Calculated properties

NbNS (Pmmn, no. 59) by DFT-r2SCAN (remark: or more) → m*_e along the heaviest axis 50 m₀
HfSI (P42/mmc) by r²SCAN+rVV10 → E_f -1.43 eV/atom
dipotassium ditelluride (P6̄2m, no. 189) by DFT-r2SCAN → net spin moment 0.00 μ_B/atom
SrV2O6 (C2/m) by DFT-PBEsol → net spin moment 0.00 μ_B/atom
Tl₂BaS₂ (R3̄m, no. 166) by r²SCAN+rVV10, averaged at 300 K → average hole effective mass 0.43 m₀
TiNi3H4 (Pm-3m) by DFT-r2SCAN → ρ 6.89 g/cm3, E_hull (compound itself excluded from the hull) 105 meV atom⁻¹, E_coh per atom 3.63 eV/atom, DOS(E_F) 0.23 per eV per atom
Li₂Mg₂In (R3̄m, no. 166), wavelength: 250, thickness: 10 by PBE, for the best-conducting or the mean polarisation → lowest plasmon energy ħω_p (highest-conductivity or averaged polarization) 10.45 eV
LiBaIn₂P₃ (P6₃/mmc, no. 194) by DFT-r2SCAN → V/N 25.2 Å^3/atom